Formula & Symmetry & System & Functional & Remark & Maximum zone-center phonon frequency (no LO-TO splitting) [cm^-1] \\
\hline
Ti2AgH2 & I4/mmm & on the lattice of Ti2FeH2 & SevenNet-l3i5 (machine-learned potential) & without LO-TO splitting & 1643 \\